Computed values

At the PET-MAD-S 1.6 (machine-learned potential) level, F6 Mg1 Si1 [Fm-3m, #225] (remark: without LO-TO splitting) shows an ω_max(Γ) of 736 1/cm.
According to PET-OMat-S (machine-learned potential), Cu2 Ge1 Ni1 S4 [I-4, #82] (remark: without LO-TO splitting) has an ω_max(Γ) of 332 1/cm.
At the optB86b-vdW level, Cr2 Ti1 [Fd-3m, #227] (remark: without LO-TO splitting) shows an ω_max(Γ) of 421 1/cm.
According to rVV10, SiTeH2 [Cm] (remark: without LO-TO splitting) has an ω_max(Γ) of 4238 1/cm.